## tetragonal ZrCu₄Si₂ (P4₂/mnm)
r2SCAN meta-GGA results
shear elastic modulus: 71.0 GPa
Young's modulus: 185 GPa
Poisson ratio (ν): 0.30
ρ: 7.10 g/cm³
bulk modulus B: 157 GPa
elastic anisotropy index Aᵁ: 0.42

## tetragonal Sc₄TiAl₃ (P4/mmm)
r2SCAN meta-GGA results
Sc 3d projected DOS at the Fermi level (states/eV per Sc atom): 0.60
Ti 3d projected DOS at the Fermi level (states/eV per Ti atom): 0.36
Al 3p projected DOS at the Fermi level (states/eV per Al atom): 0.16

## tetragonal Ta₄Nb₃Sn (P4/mmm)
r2SCAN meta-GGA results
average Bader volume of Ta: 18.5 Å^3
average Bader volume of Nb: 17.1 Å^3
average Bader volume of Sn: 22.3 Å^3

## MnNi2Ga3 (P4/mmm)
r2SCAN meta-GGA results
local magnetic moment on Mn: 3.36 μ_B